Simulation summary

CdSiN$_2$ (I$\bar{4}$2d) | vdW-DF | calculated lowest direct band-gap energy E$_{dir}$: 2.181 eV
Mg6CdO7 (R-3m) | DD-r2SCANH | calculated lowest direct band-gap energy E$_{dir}$: 5.483 eV
K$_2$CdZnP$_2$ (P$\bar{6}$m2) | N12-SX | calculated lowest direct band-gap energy E$_{dir}$: 1.056 eV
ScGaAl2N4 (P3m1), at 3 GPa | MS2 | calculated lowest direct band-gap energy E$_{dir}$: 3.333 eV